DFT results

compound, space group, case, functional, remark, result
amorphous GaZnO_x (Ga/Zn = 1/5), -, "Zn atom (bonded to 4 O; 2.83 Å from the defect) at an O vacancy (charge 0; the missing O was bonded to 1 Ga and 2 Zn; nearest metals Ga at 1.6 Å, Zn at 1.7 Å, Zn at 2.4 Å, Zn at 2.8 Å and Zn at 2.8 Å)", HSE06 on r2SCAN geometries, such values missed their lab check; a learned potential made the glass, nuclear quadrupole coupling constant C_Q of ⁶⁷Zn 17.5 MHz
amorphous form of InGaZnO4, -, "O atom (neighbours Ga at 1.86 Å (which has 4 O), Zn at 1.97 Å (4 O), In at 2.10 Å (4 O); 3.23 Å from the defect) at an O vacancy (charge +1; the missing O was bonded to 2 In and 1 Ga; nearest metals In at 2.1 Å, In at 2.2 Å, Ga at 3.0 Å, In at 3.2 Å and Ga at 3.5 Å)", LAK on r2SCAN geometries, not checked against measurements; a learned potential made the glass; it may ionize in a larger cell; this form is never the stable one in HSE06, ¹⁷O isotropic hfcc -42.1 MHz; ¹⁷O hyperfine principal value (smallest in magnitude) -32.5 MHz; ¹⁷O HFC tensor principal value of intermediate magnitude -32.9 MHz; ¹⁷O hyperfine principal value (largest in magnitude) -60.9 MHz
gaseous MoCl2(PMe3)2, -, name: dichlorobis(trimethylphosphine)molybdenum, ωB97X-D3(BJ), a ground state's spin is unsure, distance between the central Mo atom and a coordinating Cl atom 2.399 Å; distance between the central Mo atom and a coordinating P atom 2.527 Å; bond angle ∠(Cl–Mo–Cl) 180 °; smallest Cl–Mo–P bond angle 87 °; largest Cl–Mo–P bond angle 93 °; bond angle ∠(P–Mo–P) 180 °
zinc-blende Si0.5Ge0.5, #216, "interstitial Mn atom (Mn_{i}), chemically ordered alloy, total spin moment of 4 μ_B in the +1 charge state and 3 μ_B in the 0 charge state", HISS, the spin is unsure; one charge would lose its carrier to a band; from an extrapolated curve; such values missed their lab check, "Franck–Condon energy EFC in final charge state 0, from the ground-state geometry of initial charge state +1 0.10 eV; mean number of phonons emitted (Huang–Rhys factor) on relaxing in charge state 0 from the charge +1 geometry 5.3"